Calculations on an O atom (neighbours Ga at 1.80 Å (which has 4 O), Zn at 1.96 Å (4 O), In at 2.16 Å (5 O)) in a-InGaZnO4 obtained at a quenching rate of 3 K ps⁻¹ (defect-free quenched configuration #1, spectral broadening 1 eV, measured ZnO peak used as the energy calibration standard) with LAK with a full core hole on r2SCAN geometries (remark: not checked against measurements; a learned potential made the glass) yield an O K-edge absorption cross section at the 1st of 6 peaks of 0.83 Mb, an O K-edge absorption cross section at the 2nd of 6 peaks of 0.84 Mb, an O K-edge absorption cross section at the 3rd of 6 peaks of 0.82 Mb, an O K-edge XAS peak cross-section (peak 4 of 6) of 0.43 Mb, an O K-edge XAS peak cross-section (peak 5 of 6) of 0.44 Mb and an O K-edge XAS peak cross-section (peak 6 of 6) of 0.45 Mb.